With PET-MAD-S 1.6 (machine-learned potential), we obtain for SnSi₅ (space group I4̄m2) (at the lattice parameters of GeSi₅) a lowest optical phonon at the zone centre (negative if imaginary) of 83.02 cm⁻¹. Calculations on chalcopyrite ZnSiAs₂ (space group I4̄2d) with PBEsol yield a lowest optical phonon at the zone centre (negative if imaginary) of 71.77 cm⁻¹. Calculations on InN (-3% equibiaxial strain in (101̄0)) with LDA yield a lowest optical phonon at the zone centre (negative if imaginary) of 81.41 cm⁻¹. With SCAN, we obtain for L12 VPd₃ a lowest optical phonon at the zone centre (negative if imaginary) of 130.7 cm⁻¹. With LDA, we obtain for cubic perovskite SrNbO3 (space group Pm-3m) (-1.5% uniaxial strain along [110], other dimensions held) a lowest optical phonon at the zone centre (negative if imaginary) of 105.2 cm⁻¹. With SevenNet-l3i5 (machine-learned potential), we obtain for PtCo2Si6 (space group Immm) a lowest optical phonon at the zone centre (negative if imaginary) of 87.52 cm⁻¹. With PBE+D3(BJ), we obtain for MgAl2S2Se2 (space group R-3m) (-0.8% biaxial strain in the (0001) plane) a lowest optical phonon at the zone centre (negative if imaginary) of 40.73 cm⁻¹. Calculations on PtCoGeSi (space group Pmc2₁) with MACE-MPA-0 (machine-learned potential) yield a lowest optical phonon at the zone centre (negative if imaginary) of 82.62 cm⁻¹. Calculations on KSrIn3P4 (space group P-43m) with PBE yield a lowest optical phonon at the zone centre (negative if imaginary) of 58.92 cm⁻¹. With PBEsol, we obtain for Si2GeSn (space group R3m) a lowest optical phonon at the zone centre (negative if imaginary) of 66.32 cm⁻¹. With EAM (force field), we obtain for TaW (space group Cmmm) (-4.5% uniaxial strain parallel to [010]) a lowest optical phonon at the zone centre (negative if imaginary) of 104.6 cm⁻¹. With PBE, we obtain for ScAlGa₂N₄ (space group R3m) (-0.8% equibiaxial strain in (0001)) a lowest optical phonon at the zone centre (negative if imaginary) of 114.5 cm⁻¹, a mean electronic relative permittivity of 8.205 and a long-wavelength refractive index (mean over directions) of 2.864.